Simulation summary

We ran r2SCAN on Hf2CdB3 in P-3m1 and found that its mass per unit volume is 10.89 g/cm³, its signed distance to the hull of all other phases (positive above) is 4 meV per atom, its atomization energy per atom is 6.21 eV atom⁻¹ and its Fermi-level density of states is 0.15 per eV per atom.